N_i at the (101) twin boundary in NiSi (MnP structure), solute coverage 0.99 atoms/nm² / RPBE (remark: not checked against measurements; a lower structure may exist) / segregation energy relative to the equivalent site in bulk NiSi (negative if bound), most stable site -1.48 eV